Calculated properties

Q: What does DFT (LDA) give for AlBP2 [P-4m2] (remark: doubtful: the cell and its end members may not have kept one structure)?
A: The mixing enthalpy with respect to F-43m AlP and F-43m BP is 263.3 meV per atom.